{"compound": "RbBrF2", "space_group": "P63/mmc", "system": "-1% biaxial strain in the (0001) plane", "method": "r2SCAN", "remark": "without LO-TO splitting", "highest phonon wavenumber at q = 0 (without LO–TO splitting) [cm-1]": 504}
{"compound": "cubic RuNiMgGa", "space_group": "No. 216", "method": "HSE06", "calculated VBM–CBM gap [eV]": 0.00}
{"compound": "tetragonal MgIn2Te4", "space_group": "No. 111", "method": "BLYP", "formation energy per atom [eV/atom]": -0.60}
{"compound": "rhombohedral Be2CdZn2S5", "space_group": "No. 160", "system": "at 4 gigapascals", "method": "LDA", "calculated minimum vertical band gap [eV]": 2.035}
{"compound": "rock-salt AlN", "method": "MGGAC", "calculated VBM–CBM gap [eV]": 6.16, "experiment": "AlN (hexagonal, P63mc): band gap = 6.28 eV (0 K)"}
{"compound": "B4As3P", "space_group": "P-43m", "method": "LDA", "reciprocal of the direction-averaged inverse hole effective mass [m_e]": 0.256, "G_H [GPa]": 141.5, "Young's modulus (Voigt–Reuss–Hill average) [GPa]": 326.0, "highest Γ-point phonon frequency of the simulation cell [cm-1]": 762.4, "formation energy referenced to the F-43m phases of BP and BAs [meV/atom]": 9.865, "Poisson's ratio (Hill)": 0.152}
{"compound": "tetragonal ordered Mg0.25Cd0.25Zn0.5S", "space_group": "No. 121", "method": "r2SCAN", "remark": "without LO-TO splitting", "highest phonon wavenumber at q = 0 (without LO–TO splitting) [cm-1]": 372}
{"compound": "rhombohedral ordered In0.75Ga0.25As0.75P0.25", "space_group": "No. 160", "method": "PBEsol", "remark": "without LO-TO splitting", "highest phonon wavenumber at q = 0 (without LO–TO splitting) [cm-1]": 311}
{"compound": "TiW3", "space_group": "P2/m", "method": "r2SCAN", "e-ph coupling constant": 0.454, "average distance an electron travels between collisions at 300 K [nm]": 7.122}
{"compound": "rhombohedral Cs5CuSb2", "space_group": "No. 166", "method": "CAM-B3LYP", "calculated minimum vertical band gap [eV]": 4.224}
{"compound": "FeScF6", "space_group": "R-3", "method": "r2SCAN", "calculated density [g/cm^3]": 3.187, "mean distance to the closest neighbouring atom [Å]": 1.943, "lattice parameter c [Å]": 13.71, "avg. NN distance at the Sc site (6 neighbors) [Å]": 2.017}
{"compound": "rhombohedral ordered MgS0.5Te0.5", "space_group": "No. 160", "system": "strained +3% in shear between [1-100] and [0001]", "method": "HSE06", "calculated VBM–CBM gap [eV]": 2.32}